Computed values

HSE06 gives the Cr interstitial paired with substitutional C in diamond cubic Si (charge 0, spin 2, about Cs symmetry, nucleus: Si with 4 Si at 2.35 to 2.38 Å, 5.02 Å from the atom with the most spin, mean of 2 alike) (remark: the isotropic part lacks core polarization) a smallest-magnitude principal value of the ²⁹Si hyperfine tensor of -4.91 MHz, an intermediate-magnitude principal value of the ²⁹Si hyperfine tensor of -5.00 MHz and a largest-magnitude principal value of the ²⁹Si hyperfine tensor of -6.13 MHz.